Within LAK on r²SCAN geometries, an In atom (bonded to 5 O; 2.84 Å from the defect) at an O vacancy (charge +2; the missing O was bonded to 3 In; nearest metals In at 2.1 Å, In at 2.5 Å, In at 2.8 Å, Zn at 3.0 Å and Zn at 3.3 Å) in non-crystalline In-Zn oxide of metal composition In:Zn = 2:1 (remark: such values missed their lab check, which had only other elements; a learned potential made the glass; includes a lasting rearrangement of the glass) is found to have a quadrupole coupling C_Q of ¹¹⁵In of 210 MHz.